Computed values

optB88-vdW run on Mo2SSe3 [P3m1], V(Se)× defect (site 2 of 3), relative to the pure elements, supercell of 24 atoms finished: E_form = 2.9 eV
PBE run on chalcopyrite AgInSe2 [I-42d], neutral Cu interstitial, 32-atom cell, from the pure elements finished: E_form = 1.3 eV